- orthorhombic Sc2Cu2Sn (space group Cmmm), (110)-oriented surface, 15.8 Å thick layer: r²SCAN+SOC WF 3.32 eV
- trigonal SiSb4Te7 (space group P-3m1), P at the Si position, substitution level 1/4: rVV10 calculated energy gap between occupied and unoccupied states 0.000 eV
- tetragonal RbMgAgTe2 (space group I-4m2): DFT-PBEsol (remark: without LO-TO splitting) top zone-centre optical mode 254 cm-1
- cubic Rb2AcOsO6 (space group Fm-3m): SevenNet-l3i5 (machine-learned potential) cell volume per atom 16.9 Å^3/atom
- tetragonal BaCdBiF (space group P4/nmm): hybrid DFT (HSE06) unit-cell parameter a 4.675 Å, c-axis lattice parameter 9.931 Å, density ρ 7.310 g/cm3, average nearest-neighbor distance ⟨d_NN⟩ 2.853 Å, minimum interatomic distance 2.701 Å
- triclinic Fe3Al2Si3 (space group P-1), Sb at the Si position (6-fold site), substitution level 1/12: AM05 (remark: doubtful: it includes the strain energy of another functional's geometry) substitution energy 2.22 eV
- monoclinic Bi2Se3 (space group P21/m), (100)-oriented surface, 7.2 Å thick layer: mBEEF electron affinity (EA) 4.57 eV
- CaIrAl4Si2 (space group P4/mmm), Mg substituting for Ca, 1 in 4: hybrid DFT (HSE06) electronic DOS in a window of about ±0.4 eV centered on the Fermi energy 0.169 states/eV per atom